According to PBEsol ΔSCF on r²SCAN+rVV10 geometries, an O atom (in C5H3F6O2; bonded to H and C; donating an H bond to O) of reacted hexafluoroacetylacetone (enol) (turned into C5H3F6O2 (with H from the slab, on Si)) on hydrogen-passivated Si$_{0.5}$Ge$_{0.5}$(100)-2×1 surface (one H on each dimer atom) (θ = 0.82 nm⁻²) (remark: its lab check passed, but had no case like this; one random arrangement of the alloy; other products may be lower) has an O 1s core-level binding energy (CLBE, from the surface's pre-adsorption vacuum level, aligned to one measured peak) of 538.08 eV. At the r²SCAN+rVV10 level, perovskite SrTiO$_3$ with 1 Sr replaced by Y and 1 Ti by Al in a supercell of 8 formula units (single quasirandom supercell with P1 symmetry at zero stress) (remark: not checked against measurements) shows a ⟨Sr–X⟩ bond length of 2.695 Å, a minimum bond length around Sr of 2.518 Å, a CN_eff(Sr) of 10.8, a maximum displacement d$_{max}$ of Sr from its ideal site of 0.10 Å, a ⟨Y–X⟩ bond length of 2.497 Å and a minimum bond length around Y of 2.357 Å. At the transition-state theory on rev-vdW-DF2//r²SCAN+rVV10 (no better than guessing on published processes) level, the initial uptake of MoO2Cl2 after the inhibitor butylphosphonic acid (100 Pa; a full layer wherever it stays) on uncovered TiN(100) compared with amorphous HfO$_2$ having an OH density of 6.7 nm⁻² (at 10 Pa precursor) (remark: this method missed its lab check on sticking probabilities; first steps on ideal surfaces, not a film's selectivity; one patch of a glass that a learned potential made; the limits are for a further step that takes 1 s or no time; this approach missed its lab check on selectivity; uptake on HfO2 is rough; uptake on TiN(100) is rough) shows a lower limit of log10(uptake rate on TiN(100) / uptake rate on HfO$_2$) at 250 °C of -35.5, a lower limit of log10(uptake rate on TiN(100) / uptake rate on HfO$_2$) at 400 °C of -30.9, a lower limit of log10(uptake rate on TiN(100) / uptake rate on HfO$_2$) at 550 °C of -27.9, an upper bound of the log10 uptake-rate ratio of TiN(100) to HfO$_2$ at 250 °C of -22.5, an upper bound of the log10 uptake-rate ratio of TiN(100) to HfO$_2$ at 400 °C of -17.7 and an upper bound of the log10 uptake-rate ratio of TiN(100) to HfO$_2$ at 550 °C of -14.7. At the PBEsol with a finer k-mesh on r²SCAN+rVV10 geometries level, FE BaTiO$_3$ (tetragonal, P4mm, (001) orientation) contacted on both sides by TiN(001) electrodes shorted together (17 cation planes thick, ending in BaO, rock-salt TiN strained to fit the film, abrupt single-domain model) (remark: the same calculation in r2SCAN+rVV10 missed its lab check; the electrode is strained by up to 6.1%; carriers spilled into the film in r2SCAN+rVV10, so barriers and fields reflect a pinned band edge, not the interface; includes any change in the interface's bonding) shows a change in the interfacial barrier E$_C$ − E$_F$ on ferroelectric switching (P away from minus toward the electrode) of -0.55 eV. According to HSE06 hybrid DFT, N on O's site in amorphous In-Ga-Zn oxide (In:Ga:Zn = 2:1:3) (at an O site originally bonded to Zn at 1.94 Å, Zn at 1.97 Å, In at 2.12 Å, In at 2.27 Å) (remark: a learned potential made the glass; not checked against measurements, and a related check on crystals missed; one site in one model) has an incorporation energy of ½N$_2$ into the O vacancy (initial charge 0, final charge -1, Fermi energy at the CBM, negative if exothermic) of 0.81 eV and an incorporation energy of ½N$_2$ into the O vacancy (initial charge +2, final charge -1, Fermi energy at the CBM, negative if exothermic) of 1.13 eV. According to r²SCAN+rVV10, the reaction Ga* + 3 F* + 2 Hhfac(g) → Ga vacancy + GaF(hfac)2(g) + 2 HF(g) at a top Ga atom (originally bonded to 3 F and 2 O) on fluorinated β-Ga2O3(010), with 11.6 F per nm² (1.37 nm² cell) (remark: this method missed its lab check on which materials etch; the surface is metastable, as it has a lower form) has a total reaction energy per atom removed of 3.89 eV. At the HSE06 on r²SCAN geometries level, an O atom (bonded to 1 In, 1 Ga and 2 Zn; 2.50 Å from the defect) at an O vacancy holding two H (charge 0; as two H on metals; the missing O was bonded to 1 In and 3 Zn; nearest metals Zn at 1.8 Å, In at 2.1 Å, Zn at 2.1 Å, Zn at 2.6 Å and Zn at 3.5 Å) in amorphous InGaZnO_x (In/Ga/Zn molar ratio 1/1/2) (remark: such values missed their lab check; a learned potential made the glass) shows a ¹⁷O QCC (C_Q) of 4.41 MHz. At the r²SCAN+rVV10 level, an O atom (bonded to O and Si of the surface) of reacted atomic O (turned into HO2 (with OH from the slab, on Si)) on α-quartz SiO2(0001) with 9.7 geminal silanols per nm² (coverage 0.70 per nm²) (remark: other products may be lower) shows an oxygen–oxygen bond length to the surface of 1.46 Å, an adsorbate–substrate bond distance d(O–Si) of 1.65 Å and a vertical distance above the highest heavy atom of the adsorbate-free surface of 0.4 Å. At the ωB97M-V/SMD//B3LYP-D4 with 12 explicit outer waters level, the aqueous equilibrium [Ir(OH)5(H2O)]⁻ ⇌ [Ir(OH)6]²⁻ + H⁺ (remark: this method missed its lab check; the method's mean absolute error on like measurements is 1.6 log units) shows a −log₁₀ K$_a$ (T = 25 °C) of 8.2 and a Δ$_r$G⦵(25 °C) of 46.7 kJ/mol. According to r²SCAN+rVV10, monolayer α-In$_2$Se$_3$ (under -1% biaxial strain, relaxed from a polar initial structure, fourfold-coordinated metal at the bottom and sixfold-coordinated metal on top) (remark: not checked against measurements; another form is lower than the polar one) has a distance from 4-fold coordinated indium to the nearest selenium atom of 2.51 Å, a longest In–Se contact around In in 4-fold coordination of 2.63 Å, a distance from 6-fold coordinated indium to the nearest selenium atom of 2.66 Å and a longest In–Se contact around In in 6-fold coordination of 2.86 Å. According to RPBE//r²SCAN+rVV10, the reaction HCl(g) → Cl(surface) + 1/2 H2(g) on Cl/Al(111) with 14.5 Cl atoms nm⁻² adsorbed on the originally clean surface (simulation cell with a 0.83 nm² cross-section parallel to the surface) (remark: r2SCAN+rVV10 missed its lab check; a rebuilt layer, which a real surface needn't reach) has a mean differential reaction energy over the range from zero to this coverage of -0.94 eV. According to PBE0-D3(BJ)//ωB97X-D3(BJ), the gas-phase dissociative ionization e⁻ + ZnEt(SiMe3) → Zn(SiMe3)⁺ + C2H5 + 2 e⁻ (remark: not checked against measurements) has a minimum energy thermochemically required for the reaction at 0 K of 8.48 eV. At the HSE06 (relaxed in HSE06) level, F on O's site in amorphous In-Ga oxide (In:Ga = 1:2) (at an O site originally bonded to Ga at 1.79 Å, Ga at 1.83 Å) (remark: a learned potential made the glass; not checked against measurements; one site in one model) shows a (+/-) level's depth below the conduction band minimum of 0.05 eV. At the r²SCAN+rVV10 level, a free-standing ($\bar{1}$01) slab of monoclinic (P21/c) ZrO$_2$ with 8 cation layers (with 4 adsorbed H$_2$O per face in a 35 Å² surface unit cell) (remark: not checked against measurements) shows a mean bond length of surface oxygen with 3 cation neighbours of 2.11 Å, a mean QTAIM charge of surface O with 3 nearest-neighbour cations of -1.31 e, an avg. M–OH bond length (surface OH, bound to 1 cation) of 2.16 Å, an average net charge from Bader analysis of surface OH coordinated to 1 metal center of -0.71 e, an average M–OH bond length for surface OH coordinated to 2 cations of 2.26 Å and a Bader group charge averaged over surface OH species with 2-fold cation coordination of -0.72 e. According to PBEsol + Boltzmann transport, TaN/NiAl(110) interface with a thin melt-quenched TaN layer on CsCl-type NiAl (surface cell of 93 Å², layer of 43 atoms/nm², ensemble average over 2 samples) (remark: the same calculation in r2SCAN missed its lab check on pure metals; a learned potential made the layer) has a 1 - p (0 for a specular surface) of 1.014, a direction-averaged (ρ − ρ$_{bulk}$)·d per surface of a thick film of 13.96 μΩ cm nm, a surface-scattering contribution to the resistivity–thickness product per surface, thick-film limit, current along [001] of 9.76 μΩ cm nm and a surface-scattering contribution to the resistivity–thickness product per surface, thick-film limit, current along [1$\bar{1}$0] of 18.19 μΩ cm nm. At the HISS + one-dimensional multiphonon theory with HSE06 coupling level, a Ni-on-Hf substitution in monoclinic HfO$_2$ (N↑ − N↓ equivalent to 1 μB at q = +1 and 2 μB at q = 0) (remark: the same atoms are lower as another defect; the spin is unsure; the host also self-traps holes; such values missed their lab check badly, and real capture can be far faster) shows a direct MPE hole capture cross section at 300 K (initial charge 0) of 3.6e-16 cm². According to transition-state theory on r²SCAN+rVV10, the reaction [C4H9S]* + TiCl4 → Cl* + [C4H9S]TiCl3 at a full inhibitor layer of butanethiol (bound by BuSH → C4H9S* + ½ H2; 5.7 per nm²), less one molecule per cell, on bare Ru(0001) (1.57 nm² cell, gas at 10 Pa) (remark: not checked against measurements; each molecule is taken to wait as the bound ion; from a constrained structure, not a true saddle; the adsorbed precursor is ionized, so this holds only at about one per cell; the products lie above the transition state; the separated products may be too high; the top may be a constrained point on the way into the layer; with estimated vibrations) has a log10 of the net rate per site in s⁻¹ at 150 °C, ignoring competing reactions of -20.2, a log10 of the net rate per site in s⁻¹ at 250 °C, ignoring competing reactions of -12.7 and a log10 of the net rate per site in s⁻¹ at 350 °C, ignoring competing reactions of -7.6. According to r²SCAN-D4//ωB97X-D3(BJ), electron-impact cracking of PFCl gas to PCl⁺ + F + 2e⁻ (remark: not checked against measurements) has a minimum energy thermochemically required for the reaction at 0 K of 14.15 eV. At the optB88-vdW//rev-vdW-DF2 level, the reaction MoH2(cyclo[CCHCHCHCH])(Cp)* → MoH2(Cp)* + cyclo[CCHCHCHCH]* on Si-terminated Mo3Si(110) (remark: the same calculation in rev-vdW-DF2 missed its lab check) shows an activation energy (E$_a$) relative to the adsorbed reactant state of 0.76 eV. According to r2SCAN meta-GGA, a Ga-on-Si substitution in β-N$_4$Si$_3$ [P6$_3$/m] (charge state -1) has a mean QTAIM charge q(N) of 4 atoms 1.9 Å from the centre of the defect of -2.16 e, a mean QTAIM charge q(Si) of 2 atoms 2.9 Å from the centre of the defect of 3.11 e, a mean QTAIM charge q(Si) of 2 atoms 3.0 Å from the centre of the defect of 3.11 e, a mean QTAIM charge q(Si) of 4 atoms 3.1 Å from the centre of the defect of 3.11 e, a Bader partial charge q on one nitrogen atom lying 3.1 Å from the defect center of -2.33 e and a Bader partial charge q on one nitrogen atom lying 3.3 Å from the defect center of -2.33 e. According to LAK on r²SCAN geometries, a Zn atom (bonded to 4 O; 2.58 Å from the defect) at interstitial H (charge -1; as a hydroxyl; nearest metals Ga at 2.2 Å, Zn at 2.2 Å, Ga at 2.5 Å, Zn at 2.6 Å and In at 3.1 Å) in amorphous InGaZnO_x (In/Ga/Zn molar ratio 4/2/3) (remark: such values missed their lab check; a learned potential made the glass; metals trap two of the electrons, and in HSE06 such forms are almost never as stable as charge +1; includes a lasting rearrangement of the glass) has a ⁶⁷Zn C_Q of 47.4 MHz. At the HSE06 on r²SCAN geometries level, a Ga atom (neighbours O at 1.79, 1.81 and 1.83 Å; nearest metal Zn at 3.04 Å; 1.88 Å from the defect) at an O vacancy (charge +1; the missing O was bonded to 1 Ga and 2 Zn; nearest metals Zn at 1.7 Å, Ga at 1.9 Å, Zn at 2.5 Å, Zn at 3.4 Å and Zn at 3.4 Å) in a-Ga-Zn-O (cation ratio Ga:Zn = 1:2) (remark: not checked against measurements; a learned potential made the glass; this method's Ga and In couplings were 30 to 70% too small in two measured radicals; the isotropic part lacks core polarization; this form is never the stable one in HSE06) shows an isotropic average Tr(A)/3 of the ⁶⁹Ga hyperfine tensor of 557 MHz, a ⁶⁹Ga hyperfine tensor eigenvalue closest to zero of 505 MHz, a ⁶⁹Ga hyperfine principal value (intermediate in magnitude) of 507 MHz and a principal ⁶⁹Ga HFCC (largest in magnitude) of 659 MHz. At the PBEsol on rescaled r²SCAN geometries level, an unsupported 0.67-nm-thick nanosheet with (112) faces, made of tetragonal AsTa [I4$_1$md] (6 atomic layers thick, inequivalent surfaces, Ta termination on top) (remark: this method missed its lab check on elements' work functions) shows a mean work function φ (upper and lower surfaces) of 4.34 eV. At the r2SCAN meta-GGA level, a Zn atom (bonded to 4 O; 3.85 Å from the defect) at an O vacancy holding one H (charge +1; as H on metal; the missing O was bonded to 1 In and 3 Zn; nearest metals Zn at 1.6 Å, Zn at 2.3 Å, In at 2.3 Å, Zn at 2.9 Å and Zn at 3.6 Å) in a-In-Zn-O (cation ratio In:Zn = 1:2) (remark: such values missed their lab check; a learned potential made the glass; includes a lasting rearrangement of the glass; the sign means little, as η is near 1) shows a ⁶⁷Zn C_Q of -17.9 MHz and a η$_Q$ of 0.98. At the transition-state theory on optB88-vdW//r²SCAN+rVV10 level, aniline adsorbed on (3 NH$_2$ + 1 NH$_3$) per 4 top Al atoms on AlN(0001) (cell footprint 1.00 nm²) (remark: not checked against measurements; the polar slab has an unscreened field) shows an Arrhenius activation energy of molecular desorption at 250 °C of 0.63 eV, a log10(k$_{des}$/s⁻¹) for molecular desorption at 150 °C of 9.1, a log10(k$_{des}$/s⁻¹) for molecular desorption at 250 °C of 10.6, a log10(k$_{des}$/s⁻¹) for molecular desorption at 350 °C of 11.6 and a log10(k$_{des}$/s⁻¹) for molecular desorption at 450 °C of 12.2. At the rev-vdW-DF2 level, Sb in place of one Si atom in the top plane of the Si-terminated tetragonal MoSi2(112) surface (remark: this method missed its lab check on pure metals) shows a Sb-on-Si defect formation energy E$_f$ (chemical potentials: gas-phase SbH$_3$ − 3/2 H$_2$ for Sb, elemental solid for Si) of -2.19 eV and an energy of segregation from the corresponding site 4.4 Å deep to this site (negative if favorable) of -2.47 eV. At the rev-vdW-DF2 + harmonic transition-state theory level, inward diffusion of O at the Ru/Si-terminated CsCl-type RuSi(110) surface (the most weakly bound atom of an adsorbed layer of 5.5 O atoms/nm² (4 per cell), with the others left on the surface, from its most stable site on the surface to that 2.15 to 4.3 Å deep) (remark: not checked against measurements; the layer reconstructs the surface, and other reconstructions may be lower) shows a common logarithm of the first-order rate constant (s⁻¹) at 200 °C of -26.3, a common logarithm of the first-order rate constant (s⁻¹) at 300 °C of -19.5 and a common logarithm of the first-order rate constant (s⁻¹) at 400 °C of -14.6. At the r²SCAN+rVV10 level, one Cd atom on free-standing monolayer h-BN with a 21.8° tilt boundary of pentagons and heptagons, with B-B bonds (remark: not checked against measurements) shows a through-sheet diffusion barrier from above, starting at the landing site of 7.47 eV and a penetration barrier from below, relative to the landing site of 7.46 eV. At the r²SCAN + a Boltzmann size-effect model level, tetragonal Au$_2$Y [I4/mmm] (monocrystalline, zero surface specularity, mean over crystallographic orientations) (remark: not checked against measurements; its bulk resistivity comes from a calculation that missed its lab check) shows a square-wire resistivity at 295 K and 5 nm linewidth of 42.9 μΩ·cm, a square-wire resistivity at 295 K and 10 nm linewidth of 26.9 μΩ·cm, a square-wire resistivity at 295 K and 20 nm linewidth of 18.7 μΩ·cm and a square-wire resistivity at 295 K and 50 nm linewidth of 13.9 μΩ·cm. According to LAK, hexagonal Be$_5$Sc [P6/mmm] (relaxed using the r2SCAN functional) has a mean Fermi velocity v$_F$ of 7.29 ×10⁵ m/s. At the r²SCAN+rVV10 level, the reaction Ru(tmm)(CO)3 → Ru(tmm)(CO)2* + CO* (Ru(tmm)(CO)3 = tricarbonyl(trimethylenemethane)ruthenium) at a full inhibitor layer of hexafluoroacetylacetone (enol) (bound by Hhfac → C5HO2F6* + ½ H2; 2.8 per nm²) on clean TiN(100) (cell footprint 1.78 nm²) (remark: not checked against measurements; from a constrained structure, not a true saddle; its electronic state is in doubt) shows an apparent barrier (transition state vs. separated reactants) of 3.22 eV, a surface reaction barrier starting from the adsorbed state of 3.68 eV and a ΔE$_{TS}$, inhibited minus uninhibited surface, each at its best site of 3.99 eV. According to B2GP-PLYP-D3(BJ)//ωB97X-D3(BJ), the gas-phase dissociative electron attachment e⁻ + SnMe2F2 → SnMeF2⁻ + CH3 (remark: not checked against measurements) has a minimum energy thermochemically required for the reaction at 0 K of 0.02 eV.